Calculated properties

- BaLa$_{2}$MgO$_{5}$ in Immm, No. 71: DFT (r2SCAN) formation energy -3.3 eV per atom
- Ho$_{4}$Rh$_{7}$Ge$_{6}$ in Im$\bar{3}$m, No. 229: DFT (r2SCAN) formation energy -1.0 eV per atom
- Ag2Cu3F10 in C2/m: DFT (r2SCAN) formation energy -1.6 eV per atom
- Ra$_{4}$CaCu$_{2}$O$_{6}$(CO$_{3}$) in Amm2, No. 38: r2SCAN+U (remark: Its Cu is formally divalent, but has no moment here. Opposed spins weren't tried, and may lie lower and have a far wider gap, so this state and its values may be false) formation energy -2.3 eV per atom
- Ti$_{2}$VIr$_{3}$ in Pmmm, No. 47: DFT (r2SCAN) formation energy -0.8 eV per atom
- BaSrRhGe in R3m, No. 160: r2SCAN+rVV10 formation energy -0.5 eV per atom
- ordered Tl$_{3}$Te$_{1.5}$S$_{0.5}$ in C2/m, No. 12: r2SCAN+rVV10 formation energy -0.3 eV per atom
- YUO$_{4}$ in R$\bar{3}$m, No. 166: r2SCAN+U formation energy -3.8 eV per atom
- ZrAgZn$_{2}$ in P4/mmm, No. 123: DFT (r2SCAN) formation energy -0.2 eV per atom
- LaPrCr$_{2}$O$_{8}$ in I$\bar{4}$m2, No. 119: r2SCAN+U formation energy -2.8 eV per atom
- C$_{18}$H$_{26}$N$_{2}$Se$_{2}$Sn in C2, No. 5: r2SCAN+rVV10 formation energy -0.1 eV per atom
- Rb$_{3}$Tl$_{3}$CrBr$_{8}$ in C2/m, No. 12: r2SCAN+U+rVV10 formation energy -1.3 eV per atom